optB88-vdW//r2SCAN+rVV10 run on clean (100) surface of TiN, reaction [C4H9S]* + InMe3 → Me* + [C4H9S]InMe2 (InMe3 = trimethylindium) at a full inhibitor layer of butanethiol (bound by BuSH → C4H9S* + ½ H2; 5.6 per nm²), less one molecule per cell,, in-plane cell area 1.78 nm² (remark: not checked against measurements; from a constrained structure, not a true saddle; the products lie above the transition state; the reference layer relaxed to a lower form; the top may be a constrained point on the way into the layer) finished: transition-state energy referenced to the reactants at infinite separation = -0.06 eV
ωB97M-V//r2SCAN+rVV10 run on a-HfO2 (6.7 OH/nm²), reaction [C6H6N]* + Hf(OiPr)4 → OiPr* + [C6H6N]Hf(OiPr)3 (Hf(OiPr)4 = tetraisopropoxohafnium) at a full inhibitor layer of aniline (bound by aniline + OH* → C6H6N* + H2O; 4.2 per nm²), in-plane cell area 1.19 nm² (remark: not checked against measurements; one patch of a glass that a learned potential made) finished: reaction energy before product desorption, relative to the separated reactants = -0.63 eV
transition-state theory on rev-vdW-DF2//r2SCAN+rVV10 run on methylated amorphous SiO2 (a model of SiOCH), with 2.8 Si-CH3 and 1.4 OH per nm², carrying the product of O-H* + Mo(C6H6)2 → O-Mo(C6H6)(C6H6·H)*, reaction Mo(C6H6)(C6H6·H)* + H2 → MoH(C6H6)* + C6H6·H2, in-plane cell area 1.45 nm², pressure of the gas 10 Pa (remark: not checked against measurements; a lower path may exist; one patch of a glass that a learned potential made; the slab may have a lower form; with estimated vibrations) finished: lg(r_net / s⁻¹) per site, competing pathways excluded, T = 150 °C = -7.6, lg(r_net / s⁻¹) per site, competing pathways excluded, T = 250 °C = -5.7, lg(r_net / s⁻¹) per site, competing pathways excluded, T = 350 °C = -4.4, lg(r_net / s⁻¹) per site, competing pathways excluded, T = 450 °C = -3.4